DFT results

1. interstitial Be in amorphous Ru50Zr50, relaxed from the largest voids, mean over sites: RPBE on r2SCAN geometries (remark: the same calculation in r2SCAN missed its lab check; a learned potential made the glass; some hops end in hardly any well; single hops understate the barrier to diffusion) migration barrier of the lowest-energy single hop, relative to its starting site 1.07 eV
2. an extra Bi atom in amorphous Mo2C, relaxed from the largest voids, mean over sites: PBEsol on r2SCAN geometries (remark: the same calculation in r2SCAN missed its lab check; a learned potential made the glass; other atoms move most in some hops; single hops understate the barrier to diffusion) migration barrier of the lowest-energy single hop, relative to its starting site 2.17 eV, solution energy at the saddle point of the lowest-barrier hop, relative to bulk Bi 5.22 eV
3. interstitial Na in amorphous Hf41Si11N48, relaxed from the largest voids, mean over sites: RPBE on r2SCAN geometries (remark: the same calculation in r2SCAN missed its lab check; a learned potential made the glass; other atoms move most in some hops; single hops understate the barrier to diffusion) migration barrier of the lowest-energy single hop, relative to its starting site 0.99 eV, solution energy at the saddle point of the lowest-barrier hop, relative to bulk Na 1.74 eV
4. interstitial Ru in amorphous Ru50Ti50, relaxed from the largest voids, mean over sites: r2SCAN meta-GGA (remark: this method missed its lab check; a learned potential made the glass; the glass settled further at some sites; some hops end in hardly any well; single hops understate the barrier to diffusion) migration barrier of the lowest-energy single hop, relative to its starting site 1.16 eV
5. interstitial Au in amorphous W64B20N16, relaxed from the largest voids, mean over sites: PBEsol on r2SCAN geometries (remark: the same calculation in r2SCAN missed its lab check; a learned potential made the glass; other atoms move most in some hops; the glass settled further at some sites; single hops understate the barrier to diffusion) migration barrier of the lowest-energy single hop, relative to its starting site 2.14 eV, solution energy at the saddle point of the lowest-barrier hop, relative to bulk Au 3.23 eV
6. an extra B atom in amorphous W4N, relaxed from the largest voids, mean over sites: RPBE on r2SCAN geometries (remark: the same calculation in r2SCAN missed its lab check; a learned potential made the glass; single hops understate the barrier to diffusion) migration barrier of the lowest-energy single hop, relative to its starting site 0.91 eV, solution energy at the saddle point of the lowest-barrier hop, relative to bulk B 0.88 eV
7. an extra V atom in amorphous Ta39Al14N47, relaxed from the largest voids, mean over sites: r2SCAN meta-GGA (remark: this method missed its lab check; a learned potential made the glass; single hops understate the barrier to diffusion) migration barrier of the lowest-energy single hop, relative to its starting site 1.17 eV, solution energy at the saddle point of the lowest-barrier hop, relative to bulk V 2.07 eV
8. interstitial Na in amorphous NbN, relaxed from the largest voids, mean over sites: r2SCAN meta-GGA (remark: this method missed its lab check; a learned potential made the glass; the glass settled further at some sites; single hops understate the barrier to diffusion) migration barrier of the lowest-energy single hop, relative to its starting site 1.76 eV
9. interstitial Si in amorphous Ru72B28, relaxed from the largest voids, mean over sites: PBEsol on r2SCAN geometries (remark: the same calculation in r2SCAN missed its lab check; a learned potential made the glass; single hops understate the barrier to diffusion) migration barrier of the lowest-energy single hop, relative to its starting site 1.29 eV
10. an extra B atom in amorphous Ru70Ta30, relaxed from the largest voids, mean over sites: RPBE on r2SCAN geometries (remark: the same calculation in r2SCAN missed its lab check; a learned potential made the glass; single hops understate the barrier to diffusion) migration barrier of the lowest-energy single hop, relative to its starting site 1.01 eV
11. an extra Sb atom in amorphous Ta39Al14N47, relaxed from the largest voids, mean over sites: r2SCAN meta-GGA (remark: this method missed its lab check; a learned potential made the glass; other atoms move most in some hops; single hops understate the barrier to diffusion) migration barrier of the lowest-energy single hop, relative to its starting site 2.42 eV, solution energy at the saddle point of the lowest-barrier hop, relative to bulk Sb 4.99 eV
12. interstitial Bi in amorphous Ru80P20, relaxed from the largest voids, mean over sites: r2SCAN meta-GGA (remark: this method missed its lab check; a learned potential made the glass; other atoms move most in some hops; single hops understate the barrier to diffusion) migration barrier of the lowest-energy single hop, relative to its starting site 2.16 eV